DFT results

amorphous InGaZnO4 of low density (4.75 g/cm³), In atom (neighbours O at 2.10, 2.14, 2.27 and 2.44 Å; H at 1.78 Å; nearest metal Ga at 3.27 Å; 1.78 Å from the defect) at an O vacancy holding one H (charge -1; as H on metal; the missing O was bonded to 3 In; nearest metals In at 2.0 Å, In at 2.6 Å, In at 2.9 Å, Zn at 3.1 Å and In at 3.6 Å) by HSE06 on r2SCAN geometries (remark: such values missed their lab check, which had only other elements; a learned potential made the glass; metals trap two of the electrons, and in HSE06 such forms are almost never as stable as charge +1; the sign means little, as η is near 1) => quadrupole coupling C_Q of ¹¹⁵In -339 MHz, field-gradient asymmetry η 0.99